DFT results

Rh2AuGa2 (space group No. 127) by r2SCAN meta-GGA => unscreened plasma energy of free electrons 4.93 eV, least unscreened plasma energy over polarisations 4.77 eV, lowest plasmon 13.74 eV, plasmonic quality −ε1/ε2 at 633 nm 0.54, sunlight absorbed by an opaque piece 40 %, daylight through a 10 nm film 40 %
C24H24FeN6O2S2 (space group No. 2) by r2SCAN+rVV10 => electrons per atom (filled shells, N 2p) 3.4, band centre from the valence band top (filled shells, N 2p) -5.65 eV, electrons per atom (filled shells, H 1s) 0.6, band centre from the valence band top (filled shells, H 1s) -7.44 eV, electrons per atom (filled shells, Fe 3d) 6.1, band centre from the valence band top (filled shells, Fe 3d) -3.20 eV
Y8AuIn3 (space group No. 186) by r2SCAN meta-GGA => electrons per atom (filled shells, Y 4d) 2.0, band centre from the Fermi level (filled shells, Y 4d) -1.71 eV, electrons per atom (filled shells, Au 5d) 9.5, band centre from the Fermi level (filled shells, Au 5d) -5.31 eV, electrons per atom (filled shells, In 5s) 1.2, band centre from the Fermi level (filled shells, In 5s) -5.91 eV
Ta5Te2 (space group No. 139) by r2SCAN+rVV10 => bulk modulus 76 GPa
CaNiSn2 (space group Cmcm) by r2SCAN meta-GGA => electrons per atom (filled shells, Ni 3d) 9.0, band centre from the Fermi level (filled shells, Ni 3d) -1.98 eV, electrons per atom (filled shells, Sn 5s) 1.6, band centre from the Fermi level (filled shells, Sn 5s) -7.61 eV, electrons per atom (filled shells, Sn 5p) 3.1, band centre from the Fermi level (filled shells, Sn 5p) -3.20 eV
Pb5Ti5O14 (space group No. 1) by r2SCAN+U => electrons per atom (filled shells, O 2p) 4.9, band centre from the valence band top (filled shells, O 2p) -4.56 eV
La3YZr4O14 (space group No. 166) by r2SCAN meta-GGA => gap slope with pressure -6.4 meV/GPa, computed gap slope with log volume 1.10 eV, computed least direct gap slope with log volume 1.10 eV, hydrostatic bulk modulus 171 GPa
Fe2NiRh (space group No. 139) by r2SCAN meta-GGA => interband ε2 (0.5 eV) 18, interband ε2 (0.75 eV) 12, interband ε2 (1 eV) 20, interband ε2 (1.25 eV) 28, interband ε2 (1.5 eV) 30, interband ε2 (2 eV) 26
FeVO4-IV by r2SCAN+U (remark: elastically unstable) => elastic constant (C11) 317 GPa, elastic constant (C12) 143 GPa, elastic constant (C13) 157 GPa, elastic constant (C22) 275 GPa, elastic constant (C23) 137 GPa, elastic constant (C33) 366 GPa
C6H16Cl2GeP2 (space group No. 15) by HSE06 hybrid DFT => computed band gap 4.68 eV
SrBi2Te4 (space group R-3m) by r2SCAN+rVV10 => electrons per atom (filled shells, Bi 6s) 2.0, band centre from the valence band top (filled shells, Bi 6s) -10.78 eV, electrons per atom (filled shells, Bi 6p) 2.5, electrons per atom (filled shells, Te 5s) 1.9, band centre from the valence band top (filled shells, Te 5s) -10.55 eV, electrons per atom (filled shells, Te 5p) 4.6
Ca2Pt3Ga4Sn (space group No. 115) by r2SCAN meta-GGA (remark: metallic, and in good metals electrons carry most of the heat) => bulk over shear modulus 4.20, longitudinal sound speed 3.80 km/s, transverse sound speed 1.62 km/s, mean sound speed 1.83 km/s, Debye temperature 202 K, minimum lattice thermal conductivity 0.54 W/(m K)